{"formula": "rhombohedral WMoC", "sg": "R3m", "xc": "PBEsol", "incompressibility [GPa]": 319}
{"formula": "hexagonal TiNb2N3", "sg": "P-6m2", "xc": "r2SCAN", "remark": "doubtful", "e-ph resistivity at 300 K (I ∥ c) [uOhm cm]": 198.2}